At the r2SCAN+D3(BJ) level, a neutral vacant aluminum site (site 3 of 4) in Al4SeS3 (P3m1, no. 156) (32-atom cell) (remark: doubtful) shows a net magnetic moment of the simulation cell (spin only) of 0.122 Bohr magnetons and a largest on-site spin moment of 0.005 Bohr magnetons. According to DFT-PBEsol, Ba2CaB2O6 (C2/m, no. 12) has a closest atom–atom distance of 1.388 angstrom. At the DFT-PBEsol level, CsKNaScF6 (Pmmm, no. 47) (remark: doubtful: it includes the strain energy of another functional's geometry) shows a ΔH_f of -3.26 eV/atom. According to DFT-PBEsol, a neutral vacant aluminum site (site 3 of 5) in Al5P3As2 (R3m, no. 160) (30-atom cell) (remark: doubtful: the moment doesn't fit the electron count, so bands are partly filled on this k-mesh) has a net magnetic moment of the simulation cell (spin only) of 0.688 Bohr magnetons and a largest on-site spin moment of 0.187 Bohr magnetons. According to DFT-HSE06, the (110) surface of Pb4TeSSe2 (P4mm) (15.4 Å film) has a VBM depth below vacuum of 4.58 eV. At the DFT-PBE level, BaNaP6 (Cm) shows a DOS near E_F (about ±0.4 eV) of 0.208 states/eV per atom. According to DFT-PBEsol, Li4SrN2(110) (I41/amd, no. 141) (6.7 Å film) has a surface formation energy of 1.45 J/m2. According to WC, MgCd (P3m1, no. 156) (under +1.5% of biaxial strain in the (0001) plane) has a DOS near E_F (about ±0.4 eV) of 0.374 states/eV per atom.